DFT results

orthorhombic Zr2TiSiO8 (Cmm2), neutral vacant Ti site, simulation box of 48 atoms by r2SCAN -> net μ_spin per cell 4 Bohr magnetons, largest local magnetic moment (spin contribution) 0.677 Bohr magnetons
Ag3NO3Se (R3c), Sn substituting for Se, 1 in 4 by SCAN+rVV10 -> net μ_spin per cell 2 Bohr magnetons, largest local magnetic moment (spin contribution) 0.211 Bohr magnetons